Calculated properties

## Ca₂La₆CoRu (No. 225)
r²SCAN results
wavelength (dip in reflectance): 630 nm
reflectance (dip in reflectance): 50 %

## Ni₂VTe₂Se (No. 11)
r2SCAN+rVV10 results
log moment slope with log volume: 1.77
hydrostatic bulk modulus: 26.2 GPa

## Ca₅Au₆In (No. 71)
r²SCAN results
electrons per atom (filled shells, Au 5d): 9.8
band centre from the Fermi level (filled shells, Au 5d): -4.69 eV
electrons per atom (filled shells, In 5s): 1.6
band centre from the Fermi level (filled shells, In 5s): -5.10 eV
electrons per atom (filled shells, In 5p): 2.7
band centre from the Fermi level (filled shells, In 5p): -2.70 eV

## Na₂AgYF₆ (No. 14)
r2SCAN shifted to the HSE06 gap results
refractive index at long wavelengths: 1.46
electronic permittivity: 2.12
refractive index at 589 nm: 1.47
birefringence at long wavelengths: 0.011
birefringence at 589 nm: 0.012
Abbe number: 71